Formula; Space group; Case; Functional; Remark; Result
YSb3Se6; P2_1/m, #11; -; r2SCAN+rVV10; -; K0 33 GPa
ScZrN; P-6m2, #187; -; r2SCAN; -; "average interband ε2 from 800 to 2500 nm 33.5; mean absorption cross section per unit volume of a small sphere in water at wavelengths from 700 to 1350 nm 6.4 μm² per μm³; mean absorption cross section per unit volume of a small sphere in water at wavelengths from 400 to 700 nm 18.6 μm² per μm³"
Ag2BeGeSe4; I-4, #82; -; r2SCAN; -; "D_calc 5.53 g/cm^3; E_compound − E_competing phases 7 meV/atom; cohesion energy 3.35 eV atom⁻¹"
alpha-Bi2O2(SeO3); -; gap: HSE06, wavelength: 589, thickness: 500; r2SCAN with spin-orbit coupling, by independent particles and with the shift to HSE06's gap, at 589 nm; -; "index of refraction at λ = 589 nm with spin–orbit interaction (if hν is below the direct bandgap) 2.28; Δn at 589 nm (with SOC, for hν < direct Eg) 0.098"
BaTi(PO4)2; C2/c, #15; -; r2SCAN; -; volume per atom 13.9 Å³ per atom
Li6ZnO4; P4_2/nmc, #137; -; r2SCAN; -; magnetic moment per atom 0.00 Bohr magnetons per atom
Sc5S7; C2/m, #12; wavelength: 633, thickness: 10; PBEsol; -; "mean absorption cross section per unit volume of a small sphere in water at wavelengths from 400 to 700 nm 4.5 μm² per μm³; mean absorption cross section per unit volume of a small sphere in water at wavelengths from 700 to 1350 nm 4.8 μm² per μm³; average interband ε2 from 800 to 2500 nm 4.5"
mcbirneyite (Cu3V2O8); -; -; r2SCAN+U with independent particles and r2SCAN+U's gap; -; "polarization anisotropy of the absorption onset 0.41 eV; high-frequency dielectric constant ε∞ in the independent-particle approximation 5.49; optical absorption coefficient α at 589 nm 2.62 per μm; maximum theoretical power conversion efficiency (PCE) of a solar absorber layer 30 nm thick 7.9 %"
Sr2CuO3; Immm, #71; -; Boltzmann equation in the hybrid HSE06; without scattering by spins; "anisotropy factor κ_lat(max)/κ_lat(min) at T = 300 K from the BTE with the HSE06 hybrid functional 1.38; phonon thermal conductivity κph in the direction where it is lowest, from the Boltzmann equation with HSE06 at 300 K 6.93 W m-1 K-1; average lattice thermal conductivity at 300 K (HSE06) 8.24 W m-1 K-1"
Ba4ZnO; Cmcm, #63; -; r2SCAN; -; "maximum on-site magnetic moment 0.23 Bohr magnetons; Js 0.00 T; absolute value of the spin polarization at EF 0.00 %; E(lowest non-FM order) − E(FM) -29 meV per magnetic atom"
CrB-type ScSi; Cmcm, #63; -; r2SCAN; -; K0 107 GPa
Ti2Ni-type Hf2Co; -; (331) facet, no spin; r2SCAN; -; specific surface energy 2.09 J/m²